Simulation summary

r2SCAN gives Ca₂CuSi₃ in Fmmm (face: (0 0 1), rich: Ca) a surface energy of the most stable (001) termination in the Ca-rich limit of 0.50 J/m² and a Φ of the (001) surface (lowest-energy termination, Ca-rich limit) of 2.52 eV.